crystal & symmetry & case & functional & result & experimental value \\
\hline
Cd₁₃Mg₄K₂ & R3m, #160 & - & r2SCAN & net magnetization 0.0 μB per atom & - \\
VTa₂LuB₈ & P6/mmm, #191 & - & r2SCAN & shear modulus 242 GPa; modulus of elasticity 560 GPa & - \\
orthorhombic YMnO3 & Pnma & double counting: following, kelvin: 600 & PBEsol+DMFT at 600 K, paramagnetic & paramagnetic DFT+DMFT gap 1.3 eV; largest long-lived local moment along one axis in paramagnetic DMFT 3.9 μ_B; largest DMFT instantaneous on-site magnetic moment (z component) 3.97 μ_B & YMnO3 (hexagonal, P63cm): optical gap 1.28 eV (single crystal, 298 K, absorption edge) \\
CrNaP₂Se₆ & C2, #5 & - & r²SCAN+rVV10 & calculated energy gap 1.2 eV & - \\